Calculated properties

In5GaNAs5 (space group No. 156); optB88-vdW; D(E) averaged from about 0.4 eV below to about 0.4 eV above E_F 0.133 states/eV per atom
Sr2Cu3InO7 (space group No. 47), +1% uniaxial strain along [001]; PBE; D(E) averaged from about 0.4 eV below to about 0.4 eV above E_F 0.258 states/eV per atom; E(ε) − E(0) 0.497 meV/atom; uniaxial tensile stress (negative in compression) 1.303 GPa
Zr4Hf3N7 (space group No. 12); r²SCAN; D(E) averaged from about 0.4 eV below to about 0.4 eV above E_F 0.286 states/eV per atom
TaBi2SbO10 (space group No. 99); WC (remark: doubtful: it relaxed to a cell whose proportions differ from the given one's by over 8%); D(E) averaged from about 0.4 eV below to about 0.4 eV above E_F 0.413 states/eV per atom
Al4ZrC4 (space group P-3m1), -1% uniaxial strain along [1-100]; r²SCAN; D(E) averaged from about 0.4 eV below to about 0.4 eV above E_F 0.104 states/eV per atom; E(ε) − E(0) 1.186 meV/atom; uniaxial tensile stress (negative in compression) -3.251 GPa
V10Sn3Si3 (space group P-62m), -1.2% biaxial strain in the (10-10) plane; PBEsol; D(E) averaged from about 0.4 eV below to about 0.4 eV above E_F 0.846 states/eV per atom; E(ε) − E(0) 3.892 meV/atom; mean in-plane stress (negative in compression) -3.418 GPa
ordered W0.5Mo0.5Te2 (space group No. 6), -2% biaxial strain in the (001) plane; PBE+D3(BJ); D(E) averaged from about 0.4 eV below to about 0.4 eV above E_F 0.314 states/eV per atom; E(ε) − E(0) 8.262 meV/atom; mean in-plane stress (negative in compression) -2.776 GPa
Si6C5Ge (space group No. 8), at 12 GPa; PBEsol; D(E) averaged from about 0.4 eV below to about 0.4 eV above E_F 0.090 states/eV per atom